Ag$_{2}$Ga$_{3}$Al$_{3}$ (space group #115) by PET-MAD-S 1.6 (machine-learned potential) -> C$_{44}$ 6.99 GPa, VRH Poisson's ratio 0.429, longitudinal acoustic velocity (polycrystalline average) 3.942 km/s, shear sound speed (polycrystalline) 1.390 km/s, elastic-constant Debye temperature T$_{D}$ 184.6 K
Sr₂RuSnO₆ (space group No. 123) by MACE-MPA-0 (machine-learned potential) -> C$_{44}$ 63.30 GPa, VRH Poisson's ratio 0.300, longitudinal acoustic velocity (polycrystalline average) 6.305 km/s, shear sound speed (polycrystalline) 3.372 km/s, elastic-constant Debye temperature T$_{D}$ 473.1 K
NaLi$_{6}$BiO$_{6}$ (space group #166) by MACE-MPA-0 (machine-learned potential) -> C$_{44}$ 33.73 GPa, VRH Poisson's ratio 0.345, longitudinal acoustic velocity (polycrystalline average) 5.655 km/s, shear sound speed (polycrystalline) 2.749 km/s, elastic-constant Debye temperature T$_{D}$ 412.7 K
Mg$_{2}$LiPd$_{3}$In$_{2}$ (space group #115) by MACE-MPA-0 (machine-learned potential) -> C$_{44}$ 54.20 GPa
CoPtSi$_{2}$ (space group #123) by PET-OMat-S (machine-learned potential) (remark: doubtful: it relaxed to a cell whose proportions differ from the given one's by over 8%) -> C$_{44}$ 15.31 GPa, VRH Poisson's ratio 0.466, longitudinal acoustic velocity (polycrystalline average) 4.481 km/s, shear sound speed (polycrystalline) 1.131 km/s, elastic-constant Debye temperature T$_{D}$ 164.9 K
Pd (space group Fm-3m) by PBEsol -> C$_{44}$ 77.24 GPa, shear sound speed (polycrystalline) 2.087 km/s, elastic-constant Debye temperature T$_{D}$ 287.2 K [experiment: C44 = 71.37 GPa (single crystal, 293 K, ultrasonic), transverse speed of sound = 1.958 km/s (298 K, quasi-isotropic), Debye temperature = 283 K (fcc, 0 K, calorimetric)]
CaTiO$_{2}$S (space group #123) by MACE-MPA-0 (machine-learned potential) -> C$_{44}$ 44.35 GPa, VRH Poisson's ratio 0.258, longitudinal acoustic velocity (polycrystalline average) 8.052 km/s, shear sound speed (polycrystalline) 4.597 km/s, elastic-constant Debye temperature T$_{D}$ 619.0 K
WMoN$_{2}$ (space group #156), P3m1 order with 6% unlike pairs by PET-OMAD-S (machine-learned potential) -> C$_{44}$ 213.7 GPa, highest Gamma-point phonon wavenumber of the calculated cell 633.8 cm⁻¹, energy per atom referenced to the P3m1-ordered phase with 12% unlike pairs 4.687 meV atom⁻¹
Pt$_{5}$TlPb (space group #123) by PET-MAD-S 1.6 (machine-learned potential) -> C$_{44}$ 37.42 GPa, VRH Poisson's ratio 0.384, longitudinal acoustic velocity (polycrystalline average) 3.303 km/s, shear sound speed (polycrystalline) 1.432 km/s, elastic-constant Debye temperature T$_{D}$ 182.0 K
Cs$_{2}$AuPBr$_{6}$ (space group #123) by PBEsol -> C$_{44}$ 8.97 GPa, VRH Poisson's ratio 0.298, longitudinal acoustic velocity (polycrystalline average) 2.999 km/s, shear sound speed (polycrystalline) 1.609 km/s, elastic-constant Debye temperature T$_{D}$ 171.3 K
TaCo$_{6}$Ge$_{6}$ (space group #191) by MACE-MPA-0 (machine-learned potential) -> C$_{44}$ 63.74 GPa, VRH Poisson's ratio 0.319, longitudinal acoustic velocity (polycrystalline average) 5.650 km/s, shear sound speed (polycrystalline) 2.916 km/s, elastic-constant Debye temperature T$_{D}$ 413.3 K
1T-VCl$_{2}$ (space group #164) by PBE+D3(BJ) (remark: not the ground state) -> C$_{44}$ 7.95 GPa, largest single-site spin moment (m$_{max}$) 2.633 μB, VRH Poisson's ratio 0.266
Fe$_{4}$GeSi$_{3}$ (space group #146) by PET-OMat-S (machine-learned potential) -> C$_{44}$ 118.3 GPa
Fe$_{2}$CoPt$_{2}$ (space group #107) by PET-OMat-S (machine-learned potential) -> C$_{44}$ 101.7 GPa
In$_{3}$PSb$_{2}$ (space group #156) by PET-OMat-S (machine-learned potential) -> C$_{44}$ 17.22 GPa, VRH Poisson's ratio 0.288, empirically predicted hardness H$_{V}$ 3.074 GPa, longitudinal acoustic velocity (polycrystalline average) 3.633 km/s, shear sound speed (polycrystalline) 1.983 km/s, elastic-constant Debye temperature T$_{D}$ 205.1 K
MnCo$_{3}$ (space group #166) by MEAM (force field) -> C$_{44}$ 45.08 GPa, VRH Poisson's ratio 0.395, longitudinal acoustic velocity (polycrystalline average) 5.360 km/s, shear sound speed (polycrystalline) 2.232 km/s, elastic-constant Debye temperature T$_{D}$ 336.2 K
In4P2AsSb (space group P-42m) by PBEsol -> C$_{44}$ 33.60 GPa, VRH Poisson's ratio 0.300, empirically predicted hardness H$_{V}$ 3.888 GPa, longitudinal acoustic velocity (polycrystalline average) 4.140 km/s, shear sound speed (polycrystalline) 2.211 km/s, elastic-constant Debye temperature T$_{D}$ 241.3 K
Fe$_{3}$Co$_{2}$Pd (space group #123) by PET-OMat-S (machine-learned potential) -> C$_{44}$ 99.88 GPa
Li2ClF (space group P4/mmm) by PET-MAD-S 1.6 (machine-learned potential) -> C$_{44}$ 29.02 GPa, VRH Poisson's ratio 0.222, longitudinal acoustic velocity (polycrystalline average) 6.119 km/s, shear sound speed (polycrystalline) 3.657 km/s, elastic-constant Debye temperature T$_{D}$ 514.1 K
Fe6CoPt5 (space group P4/mmm) by MACE-MPA-0 (machine-learned potential) -> C$_{44}$ 112.7 GPa
Zn$_{5}$S$_{3}$Te$_{2}$ (space group #160) by LDA -> C$_{44}$ 26.15 GPa
CuPTe₂ (space group No. 115) by SevenNet-0 (machine-learned potential) -> C$_{44}$ 2.82 GPa, VRH Poisson's ratio 0.428, longitudinal acoustic velocity (polycrystalline average) 2.917 km/s, shear sound speed (polycrystalline) 1.033 km/s, elastic-constant Debye temperature T$_{D}$ 117.6 K
Sb2S3 (space group P-3m1) by PET-OMat-S+D3(BJ) (machine-learned potential) -> C$_{44}$ 14.13 GPa, VRH Poisson's ratio 0.314
Mn$_{2}$ZnHgSb$_{4}$ (space group #164) by MACE-MPA-0 (machine-learned potential) (remark: not the ground state) -> C$_{44}$ 14.54 GPa
Pt3Al (space group Pm-3m) by PBE -> C$_{44}$ 112.8 GPa, VRH Poisson's ratio 0.319, longitudinal acoustic velocity (polycrystalline average) 4.548 km/s, shear sound speed (polycrystalline) 2.346 km/s, elastic-constant Debye temperature T$_{D}$ 316.9 K
Na$_{2}$SeO (space group #157) by MACE-MPA-0 (machine-learned potential) -> C$_{44}$ 2.66 GPa
face-centered cubic Ti by PBEsol -> C$_{44}$ 58.92 GPa, VRH Poisson's ratio 0.353, longitudinal acoustic velocity (polycrystalline average) 5.861 km/s, shear sound speed (polycrystalline) 2.793 km/s, elastic-constant Debye temperature T$_{D}$ 366.2 K [experiment: Ti (P63/mmc): transverse speed of sound = 3.12 km/s; Ti (hcp, P63/mmc): Poisson's ratio = 0.321; Ti (phase not stated): longitudinal speed of sound = 6070 m/s (polycrystal, 293 K, isotropic, unbounded solid); Ti (α, P63/mmc): Debye temperature = 420 K (calorimetric)]
PbCdSeTe (space group #160) by PBEsol -> C$_{44}$ 26.47 GPa, VRH Poisson's ratio 0.326, longitudinal acoustic velocity (polycrystalline average) 3.274 km/s, shear sound speed (polycrystalline) 1.664 km/s, elastic-constant Debye temperature T$_{D}$ 183.7 K
Pb₂HfNbO₆ (space group No. 123) by MACE-MPA-0 (machine-learned potential) -> C$_{44}$ 39.39 GPa, VRH Poisson's ratio 0.348, longitudinal acoustic velocity (polycrystalline average) 5.107 km/s, shear sound speed (polycrystalline) 2.464 km/s, elastic-constant Debye temperature T$_{D}$ 340.8 K
ZrTaC2 (space group P4/mmm) by SevenNet-0 (machine-learned potential) -> C$_{44}$ 112.4 GPa, VRH Poisson's ratio 0.288, longitudinal acoustic velocity (polycrystalline average) 6.984 km/s, shear sound speed (polycrystalline) 3.809 km/s, elastic-constant Debye temperature T$_{D}$ 551.4 K
Ta$_{3}$Zr$_{2}$CrN$_{6}$ (space group #156) by PET-OMat-S (machine-learned potential) -> C$_{44}$ 162.1 GPa
Zn₆SeSTe₄ (space group No. 143) by SevenNet-l3i5 (machine-learned potential) -> C$_{44}$ 16.03 GPa, VRH Poisson's ratio 0.328, longitudinal acoustic velocity (polycrystalline average) 3.760 km/s, shear sound speed (polycrystalline) 1.902 km/s, elastic-constant Debye temperature T$_{D}$ 211.7 K